Calculated properties

crystal & case & method & remark & overall reaction energy, normalized per atom removed [eV] \\
\hline
fivefold-coordinated site on GaF$_{3}$(01-12) & reaction Ga* + 3 F* + 2 CF3COOH(g) → Ga vacancy + GaF(CF3COO)2(g) + 2 HF(g) at a top Ga atom (originally bonded to 5 F), surface area of 2.01 nm² per cell & ωB97M-V//r2SCAN+rVV10 & r2SCAN+rVV10 missed its lab check on which materials etch & 4.17 \\